Computed values

Pt2Co9Fe (No. 156); HSE03 (remark: doubtful: the cell isn't fully relaxed); mean density of states in a window of roughly ±0.4 eV centred on EF: 0.349 states/eV per atom; spin polarization around the Fermi energy: -27.55 %; largest on-site spin moment: 3.210 μ_B
AlAuSr (No. 62); WC; mean density of states in a window of roughly ±0.4 eV centred on EF: 0.481 states/eV per atom